InGaZnO4 in P2/m, Si on Ga's site next to a vacancy of O, an ordered alloy by HSE06 -> binding energy (positive if they attract) (Fermi level at the valence band's top) -0.23 eV, binding energy (positive if they attract) (Fermi level at mid-gap) -0.23 eV, binding energy (positive if they attract) (Fermi level at the conduction band's bottom) 0.32 eV, binding energy (positive if they attract) (between neutral defects) 0.32 eV
ZrCuNaS<sub>3</sub> in Cmcm, Na vacancy defect by r2SCAN with HSE06 band edges -> transition level above valence band (0/-1) 0.01 eV, transition level below conduction band (0/-1) 1.40 eV
alpha-molybdenum disilicide, dilute Sb solute by r2SCAN (remark: it replaces Si) -> heat of solution at saturation 1.76 eV, change of volume 9.4 Å³ per solute atom
Rh<sub>3</sub>PuB<sub>2</sub> in P6/mmm by r2SCAN -> states at Fermi level with spin-orbit coupling 0.77 per eV per atom
Co<sub>5</sub>Ta<sub>4</sub>As<sub>5</sub> in I-4, Te at the As position, multiplicity 2, Wyckoff letter c, fractional position 0, 0.5, 0.25 by r2SCAN with HSE06 band edges -> transition level above valence band (+1/0) 1.83 eV, transition level below conduction band (+1/0) 0.05 eV
alpha-quartz SiO2 in P3221, C on Si's site next to Hf on Si's site by HSE06 (remark: C_Si–Hf_Si(-2) can rearrange into a lower defect; C_Si–Hf_Si(-2) has rearranged away from the named sites; the host may rearrange around C_Si–Hf_Si(-2); C_Si–Hf_Si can rearrange into a lower defect) -> transition level above valence band (0/-2) 6.77 eV, transition level below conduction band (0/-2) 1.01 eV
BiYO<sub>3</sub> in R3c, Fe at the Y position, in the growth regime where the defect forms most readily by r2SCAN with HSE06 band edges (remark: further charges may be stable) -> formation energy with Fermi level at valence band top (charge -3) 11.03 eV
barium zirconium borate in R-3, Al at the Zr position by HSE06 (remark: further charges may be stable) -> transition level above valence band (0/-1) 0.89 eV, transition level below conduction band (0/-1) 5.16 eV
Ga4SnSb2Se in I-42m, Sb vacancy by r2SCAN+rVV10 with HSE06 band edges -> transition level above valence band (0/-1) 0.02 eV, transition level below conduction band (0/-1) 0.65 eV, transition level above valence band (-1/-2) 0.61 eV, transition level below conduction band (-1/-2) 0.06 eV, transition level above valence band (-2/-3) 0.66 eV, transition level below conduction band (-2/-3) 0.01 eV
Sn<sub>2</sub>CdAs<sub>2</sub> in R-3m, (10-11) surface, terminated by a half-occupied layer of Cd over Sn by r2SCAN+rVV10 -> outer atoms move out from slab middle (Cd) -0.91 Å
sulfur hexafluoride in C2/m, F vacancy defect, 4i site at (0.07, 0, 0.29), under the growth conditions most favorable for the defect by r2SCAN+rVV10 with HSE06 band edges -> formation energy with Fermi level at valence band top (charge +1) -1.97 eV, formation energy with Fermi level at valence band top (charge 0) 1.22 eV, formation energy with Fermi level at valence band top (charge -1) 7.84 eV
Pb<sub>4</sub>AgO<sub>4</sub>Cl in P4/n, (001) surface, terminated by a half-occupied layer of Cl over 4 Pb, from the bulk band edges by r2SCAN+rVV10 -> electron affinity 3.2 eV
Co<sub>3</sub>Sb<sub>4</sub>O<sub>6</sub>F<sub>6</sub> in R3, (10-11) surface, terminated by F (out of OF) over F, from the bulk band edges by HSE06 -> electron affinity 3.5 eV
MgRbAsI<sub>6</sub> in P312, H in an interstitial position by r2SCAN+rVV10 with HSE06 band edges -> zero phonon line (electron capture at charge 0) 1.76 eV, relaxation energy (electron capture at charge 0) 1.01 eV, mean phonon energy (electron capture at charge 0) 18 meV, lower bound on the Huang Rhys factor (electron capture at charge 0) 54.5, classical barrier to nonradiative capture (electron capture at charge 0) 0.14 eV, emission peak if radiative (electron capture at charge 0) 0.75 eV
KSc2F7 in Cmmm, Zr on Sc's site by r2SCAN with HSE06 band edges -> transition level above valence band (+1/0) 7.17 eV, transition level below conduction band (+1/0) 1.17 eV
Ti<sub>2</sub>GeSi in P2<sub>1</sub>/m, neutral Ti vacancy defect, Wyckoff 2e, x = 0.36, y = 0.25, z = 0.69, titanium-rich growth conditions by r2SCAN -> defect formation energy 2.8 eV
CaSc2S4 in Pnma, Mg on Sc's site, site 4c at 0.06 0.25 0.39 by HSE06 -> transition level above valence band (+1/-1) 0.24 eV, transition level below conduction band (+1/-1) 2.03 eV
Zn<sub>2</sub>SeS in R3m, interstitial S, in the growth regime where the defect forms most readily by r2SCAN with HSE06 band edges -> formation energy with Fermi level at valence band top (charge +2) 2.37 eV, formation energy with Fermi level at valence band top (charge +1) 2.05 eV, formation energy with Fermi level at valence band top (charge 0) 2.35 eV, formation energy with Fermi level at valence band top (charge -2) 7.64 eV
NaGaBr4 in Pnma, (100) surface, ending in 2 Br over Na by r2SCAN+rVV10 -> surface energy 0.2 J/m2
Al<sub>2</sub>CuAgS<sub>4</sub> in I-42m, (103) surface, terminated by a half-occupied layer of Ag over S, from the bulk band edges by r2SCAN -> electron affinity 3.6 eV
iron(III) niobate in C2/m, (001) surface, terminated by O over O and FeO by r2SCAN+U -> surface energy 0.7 J/m2
Pt<sub>3</sub>B in Imm2, (001) surface, terminated by 3 Pt over B by r2SCAN -> work function 5.7 eV
CdBiS<sub>2</sub>Br in C2/m, self-trapped electron by r2SCAN (remark: no self-trapped carrier was found) -> trapping energy 0.00 eV
CoY<sub>2</sub>F<sub>8</sub> in C2/m, (11-1) surface, terminated by F over YF, F and F by r2SCAN+U -> moment within spheres of topmost atoms (Co) 2.60 μB